ordered Cd0.25Mg0.25Zn0.5Te (space group I-4) by r2SCAN+D3(BJ) → hole mass (harmonic mean over directions) 0.280 m_e
TiIrAs (space group P-62m) by r2SCAN meta-GGA → density of states within about 0.2 eV of the Fermi level 0.716 states/eV per atom